Computed values

underdense amorphous InGaZnO<sub>4</sub> of density 5.24 g/cm³, O atom (bonded to 3 In; 3.56 Å from the defect) at an O vacancy (charge +2; the missing O was bonded to 1 In, 1 Ga and 2 Zn; nearest metals In at 2.3 Å, Zn at 2.4 Å, Zn at 2.5 Å, Ga at 2.8 Å and Zn at 3.4 Å) | HSE06 on r2SCAN geometries (remark: such values missed their lab check; a learned potential made the glass) | ¹⁷O C_Q 6.93 MHz